Computed values

crystal; symmetry; functional; result
Ga4Mg4Ca3; Immm, #71; r2SCAN meta-GGA; "Ca 3d projected DOS at the Fermi level (states/eV per Ca atom) 0.54; Ga 4s projected DOS at the Fermi level (states/eV per Ga atom) 0.019; Ga 4p projected DOS at the Fermi level (states/eV per Ga atom) 0.97"
Ga4Ir2CoSc; R-3m, #166; r2SCAN meta-GGA; "Sc 3d projected DOS at the Fermi level (states/eV per Sc atom) 0.94; Co 3d projected DOS at the Fermi level (states/eV per Co atom) 0.47; Ir 5d projected DOS at the Fermi level (states/eV per Ir atom) 0.54; Ga 4s projected DOS at the Fermi level (states/eV per Ga atom) 0.045; Ga 4p projected DOS at the Fermi level (states/eV per Ga atom) 0.25"
Pd2Ni2TiHf2As4; Pm, #6; r2SCAN meta-GGA; "Hf 5d projected DOS at the Fermi level (states/eV per Hf atom) 0.12; Ti 3d projected DOS at the Fermi level (states/eV per Ti atom) 0.30; Ni 3d projected DOS at the Fermi level (states/eV per Ni atom) 0.13; Pd 4d projected DOS at the Fermi level (states/eV per Pd atom) 0.048; As 4s projected DOS at the Fermi level (states/eV per As atom) 0.003; As 4p projected DOS at the Fermi level (states/eV per As atom) 0.057"
Mn4O7F; P21; r2SCAN+U; "Mn 3d projected DOS at the Fermi level (states/eV per Mn atom) 0.076; O 2p projected DOS at the Fermi level (states/eV per O atom) 0.030; F 2p projected DOS at the Fermi level (states/eV per F atom) 0.021"